DFT results

Within PBE0-D3(BJ) on r2SCAN+rVV10 geometries, the reaction Sr-O + HCl → Sr-Cl + H-O of one molecule with one Sr-O bond in amorphous phase of SrTiO₃ (at one typical 2.59 Å bond of the attacked SrO7 unit, leaving-group O attached to 1 Ti and 3 Sr, its other bonds at 89°, 97° and 110° to this one) (remark: a learned potential made the glass) is found to have a calculated electronic gap of the cell at k = 0 before the gas molecule enters of 5.50 eV.
Within HSE, a complex of fluorine incorporated on the oxygen sublattice and a vacant oxygen site in α-Al₂O₃ (R-3c, #167) (total spin moment of 0 μB in the +1 charge state and 1 μB in the 0 charge state, with a metastable structure in the +1 charge state) is found to have a mass-weighted structural difference ΔQ = (Σ mi ΔR_i²)^½ between charge states +1 and 0 of 2.85 amu^½ Å and a largest atomic displacement between the +1 and 0 charge states of 0.41 angstrom.
An ordered monolayer of the phosphonic acid C18H39O3P (R-PO(OH)2 → RPO3H* + H*, R = octadecyl, H* on a surface anion) on bare rutile TiO2(110) was studied in optB88-vdW on rev-vdW-DF2 geometries (remark: this kind of calculation missed its lab check; sensitive to the slab's thickness; at one density or more, not every molecule is bonded to the surface; at one density or more, protons moved, so the layer isn't quite the equation's product), where its molecular areal density of lowest energy per molecule (candidates 2.61, 3.49 and 5.23) equals 2.61 molecules/nm².
Within RPBE//rev-vdW-DF2, SiH₄* + Cl* → SiH₃* + HCl* on Ni/Si-terminated NiSi(111) with 6.9 Cl/nm² precoverage (1.16 nm² surface supercell) (remark: not checked against measurements; the layer rearranges into a higher form than its reference, and a lower one may exist) is found to have a ΔE_rxn (species adsorbed separately) of 0.07 eV.
Within r2SCAN-D4/SMD//B3LYP-D4, the aqueous reaction S(O)2(OH)(OOH) + SiH2(OH)(GeH3) → H2SO4 + SiH2(OH)(OGeH3) (undissociated molecules at 1 mol/L in pure water, no explicit solvent) (remark: checked against only a few measurements) is found to have a free energy of reaction ΔGr (T = 25 °C) of -465.8 kJ mol⁻¹.
the product adduct Ti(CH₃CH(CH₃)O)3I···CH₃CH(CH₃)OH of the gas-phase protolysis of Ti(CH₃CH(CH₃)O)4 by HI (calculated as a singlet) was studied in ωB97X-D3(BJ), where its ΔS with respect to the free reactants at 298 K and 1 bar equals -155.9 J/(mol K) and its Hirshfeld charge of the first reactant fragment equals 0.10 e.
the reaction SiH2Cl2* → SiH2Cl* + Cl* on Si-terminated NbSi2(10-12) precovered with 16.3 F per nm² (1.53 nm² cell) was studied in harmonic transition-state theory on RPBE//rev-vdW-DF2 (remark: the layer has a lower arrangement that the search missed; the barrier may be far too high, as the path may not begin at the reactant's lowest pose; the surface itself rearranges; counts from the reactant's rearranged layer; the top may be too high, as its layer is in a higher form than the reactant's; may include a further rebuilding of the surface), where its log10 γ (reaction probability per gas-phase collision with the surface, no blocking by the layer, 300 °C) equals -60.2.
The reaction As-Se + NH3 → As-NH2 + H-Se of one molecule with one As-Se bond in amorphous As2Se3 (at one 2.41 Å bond picked as typical, with the attacked As bonded to 3 Se, and the leaving Se to 2 As at an angle of 94° to the bond) was studied in r2SCAN+rVV10 (remark: not checked against measurements; a learned potential made the glass; other bonds change too), where its pre-reaction complex (PRC) formation energy from the free gas molecule and the empty glass host equals -0.44 eV.
the aqueous cleavage of the Ge-O bond of Ge(OH)3-OGe(OH)3 (a cluster model of GeO2) by water (4 further explicit waters, in pure water, associative path) was studied in ωB97M-V/C-PCM//B3LYP-D4 (remark: this method missed its lab check), where its ΔG‡(25 °C, largest rise from reactants or any earlier minimum) equals 59.3 kJ mol⁻¹ and its log₁₀(k_TST/s⁻¹) per bond (pure H₂O, 25 °C) equals 2.4.
An O atom (bonded to 2 In, 1 Ga and 1 Zn; 3.53 Å from the defect) at an O vacancy with one H 2.1 Å away (charge -1; as H on metal; the missing O was bonded to 1 In and 2 Ga; the metals nearest to the vacant site are Ga at 1.6 Å, Ga at 1.6 Å, In at 2.3 Å, Ga at 3.5 Å and Ga at 3.8 Å) in amorphous In-Ga-Zn oxide (In:Ga:Zn = 2:3:1) was studied in r²SCAN (remark: such values missed their lab check; a learned potential made the glass; metals trap two of the electrons, and in HSE06 such forms are almost never as stable as charge +1), where its NQCC C_Q for ¹⁷O equals -2.37 MHz and its electric-field-gradient (EFG) asymmetry η equals 0.26.
A complex of a vacant oxygen site and hydrogen at an interstitial site in HfZrO₄ (Pc, #7) (on the O sublattice with 2 Hf and 2 Zr neighbours, average bond length 2.19 Å, total magnetization 0 μB for q = -1 and 1 μB for q = -2, in a metastable structure at q = -2) was studied in DD-r2SCAN (remark: such values missed their lab check), where its E_opt (vertical), electron photoionization to the conduction band from charge -2 equals 1.50 eV.
Within transition-state theory on PBEsol with r2SCAN+rVV10's prefactor, a single Ga adatom on a WS₂ monolayer (remark: the same calculation in r2SCAN+rVV10 missed its lab check on barriers; only a scale, as the barrier is under 3 kT) is found to have a single-path hopping rate in the most favourable direction at 400 °C of 1.3e+11 s⁻¹.
Within GGA-PBEsol, Y-segregated Mo(001)/TiN(001) coincidence interface (one solute atom per 0.79 nm², with TiN strained -0.7% and -0.7% to fit a 8:9 surface-cell match at 45° rotation) (remark: not checked against measurements; an idealized interface, with no sites tried inside the TiN) is found to have a min E_seg vs. substitutional solute in bulk Mo (E_seg < 0: segregation favored) of -2.47 eV.
the protonolysis reaction Ti(NH₂)F₃(g) + NH₃(g) → Ti(NH₂)₂F₂(g) + HF(g) was studied in ωB97X-D3(BJ), where its length of the newly formed Ti–N bond in the first product equals 1.86 angstrom, its MBO of the newly formed Ti–N bond in product 1 equals 1.18, its q_Hirshfeld(Ti) in product 1 equals 0.69 e, its H–F internuclear separation for the new bond in the second-listed product equals 0.93 angstrom and its H–F Mayer bond order in the second product (new bond) equals 0.97.
Within rev-vdW-DF2, AlHCl₂ adsorbed on the Al-terminated NiAl(100) surface is found to have a change in zero-point energy upon adsorption of 0.01 eV, a q_ads (Bader) of -1.33 e, a work-function difference between the surface with and without the adsorbate, one adsorbate per 1.0 nm² of 0.32 eV and a highest harmonic wavenumber of the adsorbate of 1874 cm^-1.
Within HSE, cadmium incorporated on the zinc sublattice in MgZnSe₂ (P-4m2, #115) (ordered alloy) is found to have a nearest-neighbor Cd-Se distance (charge state 0) of 2.61 angstrom and a displacement of Cd from the lattice site in charge state 0 of 0.01 angstrom.
Copper incorporated on the niobium sublattice in ferroelectric LiNbO₃ was studied in r²SCAN (remark: the spin is unsure), where its number of unpaired electrons per defect of charge +3 equals 1, its number of unpaired electrons per defect of charge +2 equals 4, its number of unpaired electrons per defect of charge -2 equals 2, its number of unpaired electrons per defect of charge -3 equals 1, its number of unpaired electrons per defect of charge -4 equals 0.0 and its μ_Cu in the PAW sphere at defect charge state q = +3 equals 0.46 Bohr magnetons.
Within PBEsol on rescaled r2SCAN geometries, a freestanding (110) thin film (t = 1.14 nm) of Cu (Fm-3m, #225) (thickness: 9 atomic layers, top-side adsorbate: ordered O at 5.5 atoms/nm², temperature: 300 K, transport direction: [001]) (remark: not checked against measurements) is found to have a ballistic conductance per unit width G/W of 9.23 G₀/nm, a conductance per unit cross-section in the ballistic limit of 0.630 ×10¹⁵ S/m², a specific ballistic conductance (G/A) divided by its bulk value of 0.564, an electrical conductivity normalized to the bulk value for the same constant relaxation time of 0.325 and a G_bal/G_bal,clean along the same crystal direction of 0.650.
One impact of a neutral 25 eV Br atom on rearranged configuration of F- and NH-bearing amorphous Si₃N₄ (perpendicular incidence, target point 0.1 Å from the highest Si, line 0.69 Å from F lying 0.6 Å above the top and 0.10 Å from Si lying 0.8 Å below the top, substrate at 0 K, depth zero at the host's highest atom and negative above it) was studied in r2SCAN molecular dynamics (remark: one trajectory, not a mean; a learned potential made the glass), where its distance of the incident particle from the nearest target atom 1.2 fs into the simulation equals 3.40 angstrom, its distance of the incident particle from the nearest target atom 9.3 fs into the simulation equals 2.78 angstrom, its distance of the incident particle from the nearest target atom 17.4 fs into the simulation equals 2.18 angstrom, its distance of the incident particle from the nearest target atom 25.5 fs into the simulation equals 1.71 angstrom, its distance of the incident particle from the nearest target atom 29.2 fs into the simulation equals 1.65 angstrom and its distance of the incident particle from the nearest target atom 35.3 fs into the simulation equals 1.83 angstrom.
the N_O defect near the interface of SiO₂ with the polar faces of GaN (6.0 Å into amorphous SiO₂ from interface 2 (N face, (000-1), of GaN), site bonded to 2 Si) was studied in r²SCAN (remark: one site in one model; one charge is only metastable; the same calculation in HSE06 missed its lab check), where its thermodynamic charge transition level ε(+1/0) referenced to the GaN valence band maximum equals -0.10 eV.
gas-phase ligand exchange between HfCl₄ and BBr₃ to form HfBrCl₃ and BBr₂Cl was studied in r2SCAN-D4//ωB97X-D3(BJ) (remark: not checked against measurements), where its ΔHr(T = 298 K) equals -9.0 kJ mol⁻¹.
Within r²SCAN, KTaO₃ (Pm-3m, #221) (cubic perovskite lattice, sheared along [110] on the (001) plane, other strains unconstrained) is found to have a shear stress based on instantaneous area at a shear strain γ of 1.4% of 1.50 GPa and a shear stress based on instantaneous area at a shear strain γ of 3.5% of 3.77 GPa.
Within HSE, a complex of oxygen incorporated on the sulfur sublattice and titanium incorporated on the molybdenum sublattice in 2H-MoS₂ (2H polytype, at the measured lattice, charge -2, Cs symmetry, local vibrational mode: the 2nd highest of 3) (remark: may lie within the host's longitudinal optical band) is found to have a harmonic wavenumber of 503 cm^-1.
Within transition-state theory on r2SCAN+rVV10 with PBEsol's prefactor, a single iron adatom at the B-type step edge, with its triangular microfacet, on platinum (111) (remark: this method missed its lab check on barriers; the slab's magnetism may be an artefact) is found to have a rate constant k(25 °C) per path for hops along the step's lower edge of 98000 s⁻¹, a rate constant k(100 °C) per path for hops along the step's lower edge of 2.9e+06 s⁻¹, a rate constant k(250 °C) per path for hops along the step's lower edge of 1.4e+08 s⁻¹ and a rate constant k(400 °C) per path for hops along the step's lower edge of 1.2e+09 s⁻¹.